The (010) facet of Fe2NiB [No. 62] (thickness t = 9.8 Å) was studied in DFT (LDA), where its vacuum work function equals 3.7 eV.
Within DFT-PBEsol, a neutral Ta interstitial in Ta3B2As [P63/mmc] (36-atom cell, from the pure elements) is found to have a defect formation energy of 7.0 eV.
Within DFT-PBEsol, the (10-10) facet of D019 Fe3Ge [No. 194] (thickness t = 13.1 Å) is found to have a ⟨dNN⟩ of 2.447 Å, a film thickness t from the outermost nuclear positions of 11.69 Å and a shortest nearest-neighbor distance of 2.361 Å.
Within TM, a neutral arsenic vacancy (6-fold site) in K7TaAs4 [No. 31] (simulation box of 24 atoms) is found to have a total magnetization of the cell of 1 μB and a largest local magnetic moment (spin contribution) of 0.236 μB.
Within AM05, C substituting for N (site 2 of 2) in Ti4ZnN3 [P63/mmc] (16.7% C) is found to have a near-Fermi-level density of states (DOS, window half-width ≈ 0.4 eV) of 0.506 states/eV per atom.
Within DFT-r2SCAN, Bi substituting for Ge in GeSi7 [P-4m2] (1 in 4) is found to have a unit-cell parameter a of 3.899 Å, a length of lattice vector c of 10.96 Å, a ⟨dNN⟩ (dopant site, 4-fold coordination) of 2.635 Å and a volume change per atom of 1.832 %.
Mg substituting for Ti in Ti2PdAl8 [P4/mmm] (1 in 8) was studied in r2SCAN-L (remark: doubtful: it includes the strain energy of another functional's geometry), where its ΔE_sub equals 1.6 eV.
Within HISS, indium (In) [No. 139] (remark: doubtful) is found to have a near-Fermi-level density of states (DOS, window half-width ≈ 0.4 eV) of 0.362 states/eV per atom.